Calculated properties

PBE predicts that the (100) face of orthorhombic titanium orthosilicate (Cmmm, orthorhombic) (film 12.6 angstroms in thickness) has an ionization potential of 7.56 eV. PBE gives the (0001) surface of α-quartz BeF2 (P3121) (7.0 Å film) an ionization potential of 9.65 eV. PBEsol gives the (11-20) surface of MgZn2Se3 (P3m1) (8.1 Å film) an ionization potential of 5.87 eV. r2SCAN predicts that a sheet of In2SeS (P63mc) (3 layers) (remark: doubtful) has an ionization potential of 6.20 eV. PBE predicts that the (110) surface of chalcopyrite CdGeAs2 (I-42d) (4.2 Å film) has an ionization potential of 5.29 eV. PBE predicts that the (010) face of monoclinic NbLaBa2O6 (C2/m, monoclinic) (film 12.3 angstroms in thickness) has an ionization potential of 4.95 eV. PW91 gives the (001) surface of Na3HF2 (C2/m) (12.7 Å film) an ionization potential of 4.70 eV. vdW-DF-cx predicts that a 2D sheet of WSeTe (remark: doubtful) has an ionization potential of 5.50 eV. PBEsol predicts that the (100) face of orthorhombic ytterbium dihydride (Pnma, orthorhombic) (film 11.3 angstroms in thickness) (remark: 4f levels left out) has an ionization potential of 5.43 eV. HSE06@PBE predicts that the (010) face of monoclinic Al4P2AsSb (Cm, monoclinic) (film 4.1 angstroms in thickness) has an ionization potential of 6.08 eV. PBE predicts that the (11-20) face of trigonal GaScN2 (P3m1, trigonal) (film 6.7 angstroms in thickness) has an ionization potential of 4.17 eV. r²SCAN+rVV10 predicts that the (010) face of monoclinic Sc2GeHfO7 (Cm, monoclinic) (film 8.8 angstroms in thickness) has an ionization potential of 7.02 eV.